When CdInGaSe<sub>2</sub>Te<sub>2</sub> (C2) (pressure: 1 GPa) is calculated with SOGGA11, the calculated energy gap is 1.6 eV.
We ran DFT-PBEsol on Sn<sub>3</sub>As<sub>2</sub>SeS<sub>5</sub> (P1) (ε<sub>biax</sub> = -0.5% in the (010) plane) (remark: without LO-TO splitting) and found that its highest optical phonon frequency at Γ is 344 cm^-1.
When manganese beryllium zinc oxide (MnBeZn<sub>2</sub>O<sub>4</sub>) (I-42m) (under uniaxial strain of -0.8% in the [110] direction) is calculated with MS1, the maximum atom-resolved spin moment is 4.445 μ_B.
When strontium calcium lead telluride (Sr<sub>2</sub>CaPbTe<sub>4</sub>) (P2/m) is calculated with DFT (LDA) (remark: doubtful: it includes the strain energy of another functional's geometry), the formation energy from the elements is -1.4 eV per atom.